Calculated properties

Lu₂PdC₃ (P4/nmm, No. 129) | r2SCAN meta-GGA | energy of formation: -0.32 eV per atom
ErWB₄ (Cmmm, No. 65) | HSE06 hybrid DFT (remark: 4f levels left out) | computed band gap: 0.00 eV
Ag₂Zn₂ThSiO₄(AsO₄)₂(0 1 0) slab (C2/c, No. 15) | r2SCAN meta-GGA (remark: may be polar) | surface energy: 0.74 J/m²
Ga₃AlN₄ (P6₃mc, No. 186) | r2SCAN meta-GGA | computed band gap: 2.98 eV [lab value: Al0.25Ga0.75N (alloy): optical gap 4.2 eV (film, nanostructure, 10 K, approximate absorption edge, waveguide layer in GaN quantum dot heterostructure, photoluminescence excitation)]
CrRhF₆ (R-3, No. 148), start: r²SCAN | spin-polarised G₀W₀@r2SCAN | margin from the conduction edge up to the lowest empty d level by G0W0 from r2SCAN: 0.00 eV
SbTe (R-3m) | HSE06 with spin-orbit coupling | band gap by HSE06 with spin-orbit coupling: 0.00 eV | topological band gap by HSE06: 0.00 eV
BiAsO₃ (Pc, No. 7) | r2SCAN+D4 | volume: 15.6 Å³ per atom
Ti₄NbC₃N₂(1 0 1) slab (C2/m, No. 12) | r2SCAN meta-GGA | surface energy: 1.64 J/m²
RbNbSe₃(0 1 1) slab (P2₁2₁2₁, No. 19) | r2SCAN+rVV10 | surface energy: 0.34 J/m²
ErMg2S3 (P-3m1), (10-11) surface | r2SCAN meta-GGA | surface energy: 0.68 J/m²
InHf₆N₄(01-15) slab (R-3m, No. 166) | DFT (PBEsol) | surface energy: 2.03 J/m²
U₈VMo₂Tc (Pmmm, No. 47) | DFT-LDA | density: 18.36 g/cm³ | energy above competing phases: 28 meV/atom | states at Fermi level: 1.25 per eV per atom
Fe₇Si₆ (R-3, No. 148) | r2SCAN meta-GGA | volume: 10.2 Å³ per atom
MgGaSiAs3 (Cc) | HSE06 hybrid DFT | computed least direct gap: 1.23 eV
MgGa₂Al₄SiN₈ (Pm, No. 6) | r2SCAN+rVV10 | bulk modulus: 202 GPa
InGa₃ (Pm-3m, No. 221) | r2SCAN+rVV10 | net moment: 0.00 μB per atom
SiC (Pnma, No. 62) | a calculation of effective masses (r2SCAN on HSE06's structure, without spin-orbit coupling) | mean hole mass: 0.85 mₑ | hole mass in the lightest direction: 0.39 mₑ | hole mass in the heaviest direction: 2.86 mₑ | density-of-states mass of the holes: 1.42 mₑ | holes' distance to the next band at their edge: 0.12 eV | holes' least distance to the next band, among the states near their edge: 0.04 eV [lab value: SiC (4H, P63mc): hole mass 1 m_e (300 K)]
AlMoO₄ (C2/m, No. 12) | HSE06 hybrid DFT | computed band gap: 2.17 eV
Sc₆O₅ (C2/m, No. 12) | r2SCAN meta-GGA | bulk modulus: 166 GPa
VW₂Si₆(1 0 9) slab (I4/mmm, No. 139) | r2SCAN meta-GGA | work function: 4.48 eV
LiScIrH₆ (F-43m, No. 216) | r2SCAN meta-GGA | density: 5.66 g/cm³ | energy above competing phases: 18 meV/atom | cohesive energy: 3.48 eV/atom | states at Fermi level: 0.19 per eV per atom
Hf₆CO (P-31c, No. 163) | r2SCAN meta-GGA | energy of formation: -1.01 eV per atom
Y₂TeS₂ (Immm, No. 71), carriers: holes | PBEsol, with HSE06's band energies | weighted hole mobility, the mobility times the density-of-states mass to the power 3/2: 21 cm²/(V s) | momentum relaxation time of holes: 11 fs | size of the Seebeck coefficient with 10¹⁸ holes per cm³, by that model: 430 μV/K | holes' density-of-states mass on HSE06's bands: 0.68 mₑ
Cu₄CdZnO₈ (I-4m2, No. 119) | phonons at Γ and the response to a field (r2SCAN) | static permittivity, as AMSET was given it: 11.4 | polar phonon's effective energy: 33 meV
MnCmO3 (Pnma) | r2SCAN meta-GGA | shear modulus: 66 GPa | Young's modulus: 173 GPa
Sb4B2O9 (P21) | HSE06, of the electrons alone, at long wavelengths | refractive index: 1.607 | birefringence: 0.299
Cu₂ZnTiTe₄ (P-42m, No. 111), temperature: 300 | derived from AMSET without the carriers' screening of phonons (r2SCAN's bands fitted to HSE06's, with spin-orbit coupling), and from the phonons' Boltzmann equation (r2SCAN) | peak figure of merit with holes at 900 K for the lattice scaled from 300 K: 0.72
Cu3Ge18O32 (Pm), wavelength: 555, thickness: 200 | r2SCAN meta-GGA | yellowness b*: 5 | chroma C*: 9 | share of sunlight that a flat surface absorbs: 75 % | transmittance of daylight through a film 200 nm thick: 4 % | width of the hyperbolic range of photon energy: 0.10 eV | contrast of the reflectance between polarisations at 555 nm: 9 points
Sr₂ZnAs₂ (Ibam, No. 72) | r2SCAN+rVV10 | energy of formation: -1.16 eV per atom
MgGeAs₂ (P-4m2, No. 115) | HSE06 hybrid DFT | computed least direct gap: 0.26 eV
Si(CN2)2 (Pn-3m) | rev-vdW-DF2 | energy of formation: -0.15 eV per atom
Ca2LaBiTe2 (P-3m1), gap: HSE06, wavelength: 237, period: 100, width: 30, height: 150 | r2SCAN with the gap of HSE06, with independent particles | film's refractive index n at 237 nm: 2.32 | film's extinction coefficient k at 237 nm: 2.00